Calculated properties

## hexagonal lanthanum oxide (P3̄m1), Fe_La center, total magnetization (μB): 7 for q = +2, 6 for q = +1
hybrid DFT (HSE06) results
remark: the host also self-traps holes; such energies were too low in their lab check
E_opt (vertical), hole photoionization to the valence band from charge +2: 1.88 eV

## indium zinc oxide (amorphous, 2 In per 1 Zn), In atom (bonded to 6 O; to 5 O without the defect; 3.51 Å from the defect) at interstitial H (charge -1; as H on metal; nearest metals Zn at 1.7 Å, In at 1.9 Å, In at 2.7 Å, In at 3.1 Å and In at 3.2 Å)
HSE06 on r2SCAN geometries results
remark: such values missed their lab check, which had only other elements; a learned potential made the glass; usually not the lowest form at this charge
¹¹⁵In NQCC (C_Q): -208 MHz

## polar orthorhombic (Pca21) Hf0.5Zr0.5O2 with Sc on 12.5% of the cation sites and W on 6.25% of the cation sites, stress-free, one quasi-random Hf13Zr13Sc4W2O64 cell, single domain, axis 1 the long one and 3 along the polarization as counted from fluorite
DFT (PBEsol) results
remark: not checked against measurements
elastic tensor component C11: 324 GPa
elastic tensor component C22: 359 GPa
elastic tensor component C33: 359 GPa
elastic tensor component C23: 117 GPa
elastic tensor component C13: 94 GPa
elastic tensor component C12: 122 GPa

## amorphous Si3N4 with 4.3 NH2 and 4.3 NH per nm², etch step (*N)SiF3 + HF(g) + H2O(g) → *NH + H2O(g) + SiF4(g) (HF breaking the last Si-N back bond, with H2O as the proton's relay; once the site has reacted with 2 HF; the site also has a dative bond to *NH2), at the Si that starts bonded to F at 1.61, F at 1.61, F at 1.63, N at 1.72 and N at 2.15 Å, whose 1.72 Å bond breaks, 1.16 nm² cell
RPBE//r2SCAN+rVV10 results
remark: not checked against measurements; one patch of a glass that a learned potential made; one site of one small amorphous model; the surface is metastable, as it has a lower form
total adsorption energy of the two co-adsorbed reactants (negative for exothermic adsorption): -0.77 eV

## the aqueous cleavage of the Si-Si bond of SiH(SiH3)2-SiH3 (a cluster model of silicon) by HF2⁻, 1 further explicit water, etchant at 1 mol/L, associative path
LC-ωPBE-D3(BJ)/SMD//B3LYP-D4 results
remark: this method missed its lab check; no saddle was found, so a constrained structure stands in for it; with so few waters the separated reactants lie too high, so the etchant seems too reactive
free energy of the second transition state (Si–Si bond breaking) with respect to the isolated reactants at 25 °C: 140.0 kJ mol⁻¹

## 0.5 ML O(3-fold hollow)/Mo(110)-(2×1), N atom (bonded to 2 C and Zr, and to Mo of the surface; one of 3 alike) of intact adsorbed ZrCp(NMe2)3, surface coverage 0.89 nm⁻²
r2SCAN ΔSCF on r2SCAN+rVV10 geometries results
remark: not checked against measurements; at best metastable, as a reacted form is lower
core-level N 1s binding-energy shift (relative to N bonded to 2 C and Zr in gaseous ZrCp(NMe2)3, a mean over 3 such atoms, after adding the adsorbate-free surface's work function): 0.19 eV
initial-state part of the N 1s shift (relative to N bonded to 2 C and Zr in gaseous ZrCp(NMe2)3, a mean over 3 such atoms, after adding the adsorbate-free surface's work function): 2.46 eV
final-state (screening) part of the N 1s shift (relative to N bonded to 2 C and Zr in gaseous ZrCp(NMe2)3, a mean over 3 such atoms, after adding the adsorbate-free surface's work function): -2.27 eV

## trimolybdenum silicide (Pm3̄n), interstitial Al diffusion
optB86b-vdW on r2SCAN geometries results
remark: not checked against measurements; a lower path may be missing
migration energy for three-dimensional diffusion: 1.39 eV
formation energy of the highest transition state for Al migration, referenced to bulk Al: 7.11 eV
migration barrier for purely interstitial diffusion, without occupying a host lattice site: 1.35 eV

## elementary step HCOOH* → HCO* + OH* over Ir(111) in the presence of 3.9 preadsorbed CO species per nm², 1.03 nm² surface supercell
optB88-vdW//rev-vdW-DF2 results
remark: the same calculation in rev-vdW-DF2 missed its lab check on clean surfaces' barriers
ETS − EIS, with the adsorbed reactant as initial state: 0.49 eV
Ea of the reverse step, with the products adsorbed apart as the reference: 0.16 eV
ΔETS relative to the clean surface (gas-phase reference for both): 0.15 eV